formula & space group & system & theory & remark & result \\
\hline
monoclinic Hf$_{3}$TiN$_{4}$Se$_{2}$ & Cm & - & r2SCAN meta-GGA & - & mean distance from Ti to its 4 nearest neighbours 2.011 Å; mean distance from Hf to its 4 nearest neighbours 2.140 Å \\
ordered Ta$_{0.8}$Nb$_{0.2}$C & - & slab cut parallel to the (001) plane, t ≈ 9 Å, outermost Ta atoms replaced with Ti & GGA-PBEsol & - & mean distance to the nearest neighbour 2.126 Å; height between the outermost atoms 6.615 Å; distance from a replaced site to the nearest atom of the rest of the film 2.052 Å \\
TiAuAl & P-6m2 & (11-20) surface, 8.7 Å film & r2SCAN+SOC & doubtful: it includes the strain energy of another functional's geometry & surface energy 1.8 J/m2 \\
hexagonal CsAlF4 & P-62m & Sn substituting for Al, 1 in 6 & DFT-LDA & doubtful: it includes the strain energy of another functional's geometry & substitution energy 6.6 eV \\
monoclinic Mg$_{3}$La$_{2}$Co$_{2}$ & C2/m & - & BEEF-vdW & - & density of states within about 0.2 eV of the Fermi level 0.798 states/eV per atom; spin polarisation near the Fermi level 1.16 %; largest spin moment on one atom 0.751 μB \\
In2Ga2Al3N7 & Cm & - & r2SCAN meta-GGA & - & density 5.410 g/cm³; mean distance to the nearest neighbour 1.931 Å; lattice constant a 23.23 Å; lattice constant b 3.224 Å; lattice constant c 4.582 Å; β of the conventional cell 101.4 ° \\
CsBi$_{2}$F$_{7}$ & - & slab cut parallel to the (100) plane, around 7 Å in thickness, indices relative to the ordered structure's axes, outermost F exchanged for H & GGA-PBEsol & - & ionization energy 6.5 eV \\
tetragonal ScGeTe(100) slab & P4/nmm & t$_{film}$ = 5.7 Å & GGA-PBEsol & doubtful & density of states within about 0.2 eV of the Fermi level 0.641 states/eV per atom \\
monoclinic Ca$_{2}$Pt$_{2}$Sn & C2/m & - & rev-vdW-DF2 & - & density of states within about 0.4 eV of the Fermi level 0.469 states/eV per atom \\
monoclinic HfZrTa$_{2}$Se$_{8}$ & Cm & W$_{Ta}$ (site 2 of 2), 1 of 4 replaced & rVV10 & - & density of states within about 0.4 eV of the Fermi level 0.401 states/eV per atom \\
orthorhombic Pd$_{2}$B & Pnnm & Au$_{Pd}$, 1 of 16 replaced & HSE06 hybrid DFT & doubtful: it includes the strain energy of another functional's geometry & substitution energy 1.2 eV \\
Ba3Sr3SnPb2Ge3 & C2 & - & PET-OMAD-S (machine-learned potential) & - & volume 34 Å³/atom \\
tetragonal Hf$_{4}$MnRh$_{3}$(110) slab & P4/mmm & t$_{film}$ = 11.4 Å & r2SCAN meta-GGA & - & surface energy 1.9 J/m2 \\
tetragonal Ti$_{3}$Ir$_{4}$In & P4/mmm & Pb$_{In}$, 1 of 4 replaced & PET-OMat-S (machine-learned potential) & - & substitution energy 1.4 eV \\
monoclinic CaInO$_{2}$Cl(100) slab & C2/m & t$_{film}$ = 10.8 Å & r2SCAN meta-GGA & - & calculated band gap 2.5 eV \\
monoclinic Ca$_{2}$Zn$_{3}$In(010) slab & Cm & t$_{film}$ = 4.5 Å & HSE06 hybrid DFT & - & calculated band gap 0.0 eV \\
hexagonal Pt$_{2}$Si$_{3}$ & P6$_{3}$/mmc & Fe$_{Si}$ (6-fold site), 4.17% Fe doping & GGA-PBEsol & - & density of states within about 0.4 eV of the Fermi level 0.305 states/eV per atom; spin polarisation near the Fermi level -3.68 %; net spin moment of the cell 3.075 μB; largest spin moment on one atom 2.995 μB \\
trigonal Pd$_{2}$NiSb$_{6}$(10$\bar{1}$0) slab & P$\bar{3}$1m & t$_{film}$ = 11.4 Å & HSE06 hybrid DFT & doubtful: it includes the strain energy of another functional's geometry & surface energy 0.7 J/m2 \\
hexagonal Cr$_{2}$N & - & - & PBEsol+DMFT & - & largest lasting moment of a d shell in the paramagnet 0.432 μB; largest instantaneous moment of a d shell 2.039 μB \\
SrMgGe3 & Cmcm & (001) surface, 8.1 Å film & r2SCAN+rVV10 & - & density of states within about 0.2 eV of the Fermi level 0.413 states/eV per atom \\
BaLaTi2O5 & P4/mmm & Ca substituting for Ba, 1 in 4 & HSE06 hybrid DFT & - & density of states within about 0.4 eV of the Fermi level 0.264 states/eV per atom \\
tetragonal Zr$_{8}$Cu & I4/mmm & - & r2SCAN+D3(BJ) & - & formation energy 0.1 eV/atom \\
Rh2Co3Ru & P-1 & - & GGA-PBEsol & - & volume 12 Å³/atom \\
BaIn2Ga & Amm2 & (010) surface, 12.6 Å film & GGA-PBEsol & - & work function 3.4 eV \\